Calculated properties

Compound & Theory & Remark & Height of gallium above the surface atomic plane of the 2D layer (charge state 0) [Å] & Atomic charge of Ga by Bader partitioning, total charge 0 [e] & Nearest-neighbour Ga–Se distance in charge state -1 [Å] & Height of gallium above the surface atomic plane of the 2D layer (charge state -1) [Å] & Atomic charge of Ga by Bader partitioning, total charge -1 [e] \\
\hline
single Ga atom adsorbed on a suspended 2H-WSe2 monolayer & HSE06 & such sites, shapes and spins missed their lab check & 2.24 & 0.42 & 2.69 & 1.98 & 0.53 \\